DFT results

HSE06 on r²SCAN geometries run on BeO (space group P63mc), prismatic stacking fault on (11-20), with a shift of 1/2[1-101] (remark: not checked against measurements) finished: fault energy per unit area = 1079 mJ/m²
PBEsol ΔSCF on HSE06+D3(BJ) geometries run on a-HfO2-coated MoS2 monolayer, Hf atom (bonded to 7 O at 2.09 to 2.32 Å; 5.5 Å into the amorphous HfO2 from the interface) in a stack (remark: atoms' shifts narrowly missed their lab check; one small model of the interface; the frozen core made Hf's shifts 21% too large in test molecules) finished: Hf 4f CLS vs. mean BE inside a-HfO2 = 0.30 eV, initial-state contribution to the Hf 4f core-level shift relative to the mean line inside the amorphous HfO2 = 0.34 eV, total minus initial-state Hf 4f core-level shift (both relative to the mean line inside the amorphous HfO2) = -0.04 eV
r2SCAN run on fluorite CoSi2(111) slab with 6.8 N atoms per nm² placed at random on its Si-terminated surface and then annealed, average of 2 samples, as-cut top layer 0.77 Å above the next (Co) layer, surface cell area 147 Å² (remark: some of the deposited atoms didn't stay) finished: avg. Co-N bond length, deposit–substrate = 2.06 angstrom, avg. Si-N bond length, deposit–substrate = 1.79 angstrom
HSE06 run on InGaZnO4 (space group P2/m), F–F defect pair (F_O–F_i), ordered cations, ground-state configuration in each charge state (remark: not checked against measurements) finished: E(+2/+1) - E_VBM = 0.15 eV, shift per unit pressure of the (+2/+1) defect level measured from the valence band edge, ET − EV = -22 meV/GPa, pressure coefficient of the (+2/+1) transition level relative to the conduction band, as depth below the CBM = 45 meV/GPa
RPBE//rev-vdW-DF2 run on the reaction SiH2N(CH3)2* → SiHN(CH3)2* + H* on Ru/Si-terminated CsCl-type RuSi(110) finished: activation energy from the adsorbed reactant = 0.51 eV
r²SCAN molecular dynamics run on α-cristobalite SiO2(101) with 4.9 single silanols per nm², recoil ejection of OH from the surface, kick along the outward normal to the group OH as a whole, which has 1 O-Si bond to the surface and whose O lies 0.18 Å below the highest atom, 1.63 nm² cell at 0 K (remark: not checked against measurements) finished: kinetic energy left in the outward centre-of-mass motion of OH once free of the surface, estimated for a recoil of 7.357 eV = 0.24 eV, kinetic energy left in the outward centre-of-mass motion of OH once free of the surface, estimated for a recoil of 8.91 eV = 2.06 eV
ωB97M-V//ωB97X-D3(BJ) run on gaseous BMe2(NH3), name: amminedimethylboron (remark: the ion is at best metastable) finished: B-centred 2p character of the orbital holding the additional electron in the fragmented anion = 44 %, B-centred 2s character of the orbital holding the additional electron in the fragmented anion = 20 %, H-centred 1s character of the orbital holding the additional electron in the fragmented anion = 14 %, fraction of the fragmented anion's excess-electron orbital lying outside the occupied free-atom shells = 14 %, root-mean-square radius of the orbital occupied by the excess electron in the dissociated anion = 2.1 angstrom
rev-vdW-DF2 run on dissociation of adsorbed SiF4 into adsorbed SiF3 and F on Si-precovered Ir(211) (16.4 Si atoms per nm²), surface cell area 1.09 nm² (remark: this method missed its lab check on clean surfaces' barriers; the surface itself rearranges; the layer rearranges into a lower form than its reference; the layer is metastable) finished: activation energy from the adsorbed reactant = 0.99 eV, reverse activation barrier from the separately adsorbed products = 1.70 eV